Computed values

| compound | symmetry | case | method | remark | work function [eV] |
|---|---|---|---|---|---|
| La<sub>2</sub>PtAs | Cmcm | (010)-oriented surface, 11.8 Å thin film | DFT-PBEsol | - | 3.56 |
| AuCu2Zn | Pmm2 | (110) surface, 4.3 Å film | DFT (r2SCAN) | doubtful | 4.70 |
| MoRhCo<sub>2</sub> | P3m1 | (11-20)-oriented surface, 6.6 Å thin film | DFT-PBEsol | - | 4.32 |
| hafnium indium carbide (Hf<sub>2</sub>InC) | R3m | (11-20)-oriented surface, 9.8 Å thin film | vdW-DF | - | 3.02 |